Simulation summary

When Ti5BSn3 in P63/mcm is calculated with r2SCAN, the density of states within about 0.4 eV of the Fermi energy is 0.679 states/eV per atom. When cubic PbMoO$_{3}$ is calculated with HSE06, the density of states within about 0.4 eV of the Fermi energy is 0.318 states/eV per atom. We ran WC on triclinic CuWO$_{4}$ (+2.4% equibiaxial strain in (001), other strain components zero) and found that its density of states within about 0.4 eV of the Fermi energy is 0.423 states/eV per atom. When In3NAs2 in P3m1 (at 4 GPa) is calculated with SCAN+rVV10, the density of states within about 0.4 eV of the Fermi energy is 0.103 states/eV per atom. We ran r²SCAN+rVV10 on triclinic CaLa$_{3}$Pd$_{2}$Si$_{2}$ in P1 and found that its density of states within about 0.4 eV of the Fermi energy is 0.644 states/eV per atom. When monoclinic MnBPb in P2$_{1}$/m (up-up-down-down spin configuration) is calculated with AM05, the density of states within about 0.4 eV of the Fermi energy is 0.817 states/eV per atom, the maximum local spin moment is 2.249 Bohr magnetons and the relative total energy (ferromagnetic start = 0) is 72.56 meV per Mn atom. We ran SCAN on trigonal WVSTe$_{3}$ in P3m1 (fixed WMoSTe$_{3}$ cell) and found that its density of states within about 0.4 eV of the Fermi energy is 0.232 states/eV per atom, its spin polarisation near the Fermi level is 6.38 % and its maximum local spin moment is 1.155 Bohr magnetons. When monoclinic CaPdGe in P2$_{1}$/c (fixed CaPdSi cell) is calculated with r2SCAN, the density of states within about 0.4 eV of the Fermi energy is 0.375 states/eV per atom, the Voigt–Reuss–Hill shear modulus is 30.98 GPa, the Young's modulus (Voigt–Reuss–Hill average) is 82.54 GPa, the Poisson's ratio (Hill) is 0.332, the polycrystalline P-wave velocity is 4.462 km/s and the transverse sound velocity v$_{t}$ of the polycrystalline aggregate is 2.237 km/s. When trigonal Y$_{2}$Pt$_{4}$PbGa in P$\bar{3}$1m is calculated with PBEsol, the density of states within about 0.4 eV of the Fermi energy is 0.474 states/eV per atom and the energy relative to the P$\bar{3}$m1 ordering is -20.41 meV per atom. We ran r2SCAN on tetragonal Ca$_{4}$Fe$_{4}$P$_{4}$CN$_{3}$ in I4mm and found that its density of states within about 0.4 eV of the Fermi energy is 0.392 states/eV per atom. When MgMnCoPt in P-42m (+2% biaxial strain in the (100) plane) is calculated with HSE06, the density of states within about 0.4 eV of the Fermi energy is 0.383 states/eV per atom and the maximum local spin moment is 4.276 Bohr magnetons. When Ni13CoIr2 in P4/mmm is calculated with optB86b-vdW+SOC, the density of states within about 0.4 eV of the Fermi energy is 1.685 states/eV per atom, the maximum local spin moment is 1.700 Bohr magnetons and the maximum absolute site-resolved orbital moment m$_{orb}$ is 0.080 Bohr magnetons.